Simulation summary

Q: What does DFT-r2SCAN give for Ti3Ru4Si in R-3m?
A: The B/G is 1.86, the speed of sound (longitudinal) is 7.00 km/s, the shear wave velocity is 3.92 km/s, the vm is 4.36 km/s, the characteristic Debye temperature Θ is 540 K and the amorphous limit of the lattice thermal conductivity is 1.4 W m-1 K-1.

Q: What does r2SCAN+rVV10 shifted to the HSE06 gap give for C11H11NO5Zn in P-1?
A: The n(589 nm) at 33° from c is 1.63, the n (λ = 589 nm, E at 38° to b) is 1.73 and the principal refractive index at 589 nm (31° from a) is 1.79.

Q: What does DFT-r2SCAN give for NaLi3Pa2Se6 in C2/m?
A: The Vzz(Na) is 0.25 ×10²¹ V/m², the sodium electric field gradient (EFG) asymmetry parameter is 0.35, the Na NQCC (absolute value) is 0.618 MHz and the highest ν_NQR(Na) is 0.315 MHz.

Q: What does DFT-r2SCAN give for ErPtF7 in P21/c?
A: The shortest Pt–F distance is 1.93 Å and the shortest Er–F distance is 2.13 Å.

Q: What does r2SCAN shifted to the HSE06 gap give for BaOsO5 in Imm2?
A: The calculated offset of the absorption onset above the band gap is 0.12 eV, the direct absorption onset at α = 10 μm⁻¹ is 3.87 eV, the optical absorption coefficient for vertical transitions at a wavelength of 589 nm is 0.00 per μm and the ideal solar cell efficiency η (thickness L = 0.5 μm, direct absorption) is 5.2 %.

Q: What does DFT-r2SCAN give for YScZn3 in C2/m?
A: The imaginary dielectric function ε2 (interband only) at 3 eV is 9.8 and the imaginary dielectric function ε2 (interband only) at 5 eV is 6.6.

Task: estimate the DFT-r2SCAN result for La2TaON3 in Immm.
Answer: mh* along c 0.58 m_e, mh* (∥ b) 0.62 m_e and mh* along a 3.5 m_e

Q: What does DFT-r2SCAN give for CrRh2Pd in R-3m?
A: The mean atomic spin moment of chromium including its induced spin density is 1.78 μB.

Task: estimate the DFT-r2SCAN result for Fr3Be2F8 in R-3m.
Answer: saturation magnetization 0.046 T and spin polarization P at the Fermi energy -100 %

Q: What does r2SCAN shifted to the HSE06 gap give for Ba2YInO5 in Cmc21?
A: The refractive index n (λ → ∞) is 1.96, the electronic contribution to the dielectric constant is 3.83, the RI at 589 nm is 2.00, the optical anisotropy Δn in the long-wavelength limit is 0.044, the birefringence value (Δn) at λ = 589 nm is 0.049 and the Abbe number is 32.

Q: What does DFT-r2SCAN give for FrLi5(BO3)2 in C2/c?
A: The formation enthalpy is -2.4 eV atom⁻¹.

Q: What does r2SCAN + spin-orbit coupling give for Na7BiO6 in C2/m?
A: The spin splitting ΔEVB is 0.00 meV, the valence-band spin-splitting coefficient α is 0.00 eV Å, the conduction-band spin splitting is 0.00 meV and the conduction-band spin-splitting coefficient α is 0.00 eV Å.

Task: estimate the DFT-r2SCAN result for Ba3LaIr2O9 in C2/c.
Answer: Fermi-level DOS projected onto Ba 5d orbitals (per eV per Ba atom) 0.046, Fermi-level DOS projected onto La 5d orbitals (per eV per La atom) 0.023, Fermi-level DOS projected onto La 4f orbitals (per eV per La atom) 0.026, Fermi-level DOS projected onto Ir 5d orbitals (per eV per Ir atom) 1.09 and Fermi-level DOS projected onto O 2p orbitals (per eV per O atom) 0.22

Q: What does DFT-r2SCAN give for Ti4CrAl3 in P4/mmm?
A: The imaginary dielectric function ε2 (interband only) at 0.5 eV is 34, the imaginary dielectric function ε2 (interband only) at 0.75 eV is 34, the imaginary dielectric function ε2 (interband only) at 1 eV is 33, the imaginary dielectric function ε2 (interband only) at 1.25 eV is 33, the imaginary dielectric function ε2 (interband only) at 1.5 eV is 30 and the imaginary dielectric function ε2 (interband only) at 2 eV is 23.

Task: estimate the DFT-HSE06 result for Ti3VN4 in Cmmm.
Answer: calculated electronic band gap 0.0 eV

Q: What does r2SCAN+U give for CsNpI4 in C2/c?
A: The Vzz(Cs) is -4.30 ×10²¹ V/m², the cesium electric field gradient (EFG) asymmetry parameter is 0.17, the Cs NQCC (absolute value) is 0.356 MHz and the highest ν_NQR(Cs) is 0.076 MHz.